First-principles data

Compound & Symmetry & Theory & Result \\
\hline
NaSO4 & P-1, triclinic & r²SCAN & onset of strong absorption (10 per μm) 5.710 eV; reflectance at 589 nm 5.540 %; refractive index at 589 nm 1.616; extinction coefficient at 589 nm 0.000; refractive index at 193 nm 1.482; extinction coefficient at 193 nm 0.057 \\
Sr2CoIn2O6 & C2/m, monoclinic & TPSS & net magnetic moment 0.3 μB per atom \\